Computed values

## silylation channel of the gas-phase Pt(CH3)2(CO)2 + SiH4 reaction leading to Pt(SiH3)(CH3)(CO)2 + CH4
ωB97X-D3(BJ) results
R_Pt–C (reacting bond in reactant 1): 2.09 Å
Mayer bond order of the reacting Pt-C bond in the first reactant: 0.88
Hirshfeld stockholder charge of the first reactant's platinum atom: 0.27 e
bond distance d(H–Si) (reactant 2, reacting bond): 1.48 Å
H–Si Mayer bond order in the second reactant (reacting bond): 0.96

## the product complex of the gas-phase ligand exchange Pt(MeCp)(CH3)3 + AlH3 → PtH(CH3)3 + AlH2(MeCp), singlet
ωB97X-D3(BJ) results
Pt-C internuclear distance for the bond broken in going from reactants to products: 2.49 Å
Pt–C Mayer BO (bond cleaved in the reaction): 0.48
Al-H internuclear distance for the bond broken in going from reactants to products: 3.67 Å
Al–H Mayer BO (bond cleaved in the reaction): 0.00
r(Pt–H) for the bond made in the reaction: 1.54 Å
Mayer bond order (MBO) of the Pt–H bond created during the reaction: 0.85

## gas-phase insertion Pt(CH3)2(cod) + SiH2 → Pt(SiH2CH3)(CH3)(cod), cod: 1,5-cyclooctadiene
ωB97X-D3(BJ) results
Pt–C distance in the product (broken bond): 3.52 Å
BO_Mayer(Pt–C) of the broken bond in the product: 0.00
length of the new platinum–silicon bond in the reaction product: 2.31 Å
Pt–Si Mayer bond order in the product (new bond): 0.93
length of the new silicon–carbon bond in the reaction product: 1.88 Å
Si–C Mayer bond order in the product (new bond): 1.10

## gas-phase insertion Pt(CH3)2(cod) + SiCl2 → Pt(SiCl2CH3)(CH3)(cod), cod: 1,5-cyclooctadiene
ωB97X-D3(BJ) results
Pt–C distance in the product (broken bond): 3.62 Å
BO_Mayer(Pt–C) of the broken bond in the product: 0.00
length of the new platinum–silicon bond in the reaction product: 2.29 Å
Pt–Si Mayer bond order in the product (new bond): 0.91
length of the new silicon–carbon bond in the reaction product: 1.86 Å
Si–C Mayer bond order in the product (new bond): 1.17

## vapor-phase conversion of Pt(CH2CHCH2)2 and SiH2Cl2 into Pt(CH2CHCH2)Cl and SiH2ClCH2CHCH2 by exchange of ligands
ωB97X-D3(BJ) results
R_Pt–C (reacting bond in reactant 1): 2.11 Å
Mayer bond order of the reacting Pt-C bond in the first reactant: 1.77
Hirshfeld stockholder charge of the first reactant's platinum atom: 0.27 e
bond distance d(Si–Cl) (reactant 2, reacting bond): 2.04 Å
Si–Cl Mayer bond order in the second reactant (reacting bond): 1.18
net atomic charge of Si in the second reactant from Hirshfeld analysis: 0.35 e

## an intermediate of the gas-phase silylation Pt(MeCp)(CH3)3 + SiH2Cl2 → Pt(SiHCl2)(MeCp)(CH3)2 + CH4, singlet, whose only reacting bonds are the old Pt-C and the new Pt-Si
ωB97X-D3(BJ) results
Pt-C internuclear distance for the bond broken in going from reactants to products: 2.09 Å
Pt–C Mayer BO (bond cleaved in the reaction): 0.94
H-Si internuclear distance for the bond broken in going from reactants to products: 2.29 Å
H–Si Mayer BO (bond cleaved in the reaction): 0.10
r(Pt–Si) for the bond made in the reaction: 2.38 Å
Mayer bond order (MBO) of the Pt–Si bond created during the reaction: 0.60

## the reactant complex of the gas-phase ligand exchange Pt(CH3)2(CO)2 + AlCl3 → Pt(CH3)Cl(CO)2 + Al(CH3)Cl2, singlet
ωB97X-D3(BJ) results
Pt-C internuclear distance for the bond broken in going from reactants to products: 2.07 Å
Pt–C Mayer BO (bond cleaved in the reaction): 0.91
Al-Cl internuclear distance for the bond broken in going from reactants to products: 2.12 Å
Al–Cl Mayer BO (bond cleaved in the reaction): 1.10
r(Pt–Cl) for the bond made in the reaction: 3.55 Å
Mayer bond order (MBO) of the Pt–Cl bond created during the reaction: 0.03

## the gas-phase ligand exchange Pt(CH3)2(cod) + AlH3 → PtH(CH3)(cod) + AlH2(CH3), cod: 1,5-cyclooctadiene
ωB97X-D3(BJ) results
R_Pt–C (reacting bond in reactant 1): 2.06 Å
Mayer bond order of the reacting Pt-C bond in the first reactant: 0.93
Hirshfeld stockholder charge of the first reactant's platinum atom: 0.36 e
bond distance d(Al–H) (reactant 2, reacting bond): 1.59 Å
Al–H Mayer bond order in the second reactant (reacting bond): 0.95
net atomic charge of Al in the second reactant from Hirshfeld analysis: 0.49 e

## gas-phase ligand exchange Pt(MeCp)(CH3)3 + AlI3 → Pt(MeCp)(CH3)2I + Al(CH3)I2
ωB97X-D3(BJ) results
R_Pt–C (reacting bond in reactant 1): 2.05 Å
Mayer bond order of the reacting Pt-C bond in the first reactant: 0.95
Hirshfeld stockholder charge of the first reactant's platinum atom: 0.49 e
bond distance d(Al–I) (reactant 2, reacting bond): 2.43 Å
Al–I Mayer bond order in the second reactant (reacting bond): 1.29
net atomic charge of Al in the second reactant from Hirshfeld analysis: 0.35 e

## vapor-phase conversion of Pt(CH3)2(CO)2 and SiH2Cl2 into Pt(CH3)Cl(CO)2 and SiH2ClCH3 by exchange of ligands
ωB97X-D3(BJ) results
R_Pt–C (reacting bond in reactant 1): 2.09 Å
Mayer bond order of the reacting Pt-C bond in the first reactant: 0.88
Hirshfeld stockholder charge of the first reactant's platinum atom: 0.27 e
bond distance d(Si–Cl) (reactant 2, reacting bond): 2.04 Å
Si–Cl Mayer bond order in the second reactant (reacting bond): 1.18
net atomic charge of Si in the second reactant from Hirshfeld analysis: 0.35 e

## gaseous PtMe2(tmeda), tmeda: tetramethylethylenediamine
PBE0-D3(BJ) results
interatomic distance between the central platinum atom and the carbon atom of the ligand: 2.019 Å
interatomic distance between the central platinum atom and the nitrogen atom of the ligand: 2.204 Å
intrinsic atomic orbital (IAO) charge of the central Pt atom: 0.40 e
net Bader charge on the Pt center: 0.29 e

## activated complex of the gas-phase reaction in which Si2H6 silylates Pt(CH2CHCH2)2 to yield Pt(CH2CHCH2)(SiH3) and SiH3CH2CHCH2, reaction step 1 of 2 on the singlet potential energy surface
ωB97X-D3(BJ) results
Pt-C internuclear distance for the bond broken in going from reactants to products: 2.14 Å
Pt–C Mayer BO (bond cleaved in the reaction): 1.78
distance between the two Si atoms of the breaking bond: 2.43 Å
breaking Si–Si bond order from Mayer analysis: 0.83
r(Pt–Si) for the bond made in the reaction: 2.69 Å
Mayer bond order (MBO) of the Pt–Si bond created during the reaction: 0.30